| Crystal | Space group | Case | Theory | Remark | E$_{seg}$ per Mn atom (bulk → relaxed cleavage surface, negative values weaken cohesion) [eV] | Change in relaxed work of separation ΔW$_{sep}$/W$_{sep}$,0 relative to the pure crystal [%] |
|---|---|---|---|---|---|---|
| Al | Fm-3m | cleavage along a (111) plane doped with Mn at Al sites, 3.63 Mn per nm² or 1 per 4 primitive cells of the plane, neutral cell, cut between atomic planes 2.30 Å apart | r2SCAN | this method missed its lab check | 0.14 | 4.3 |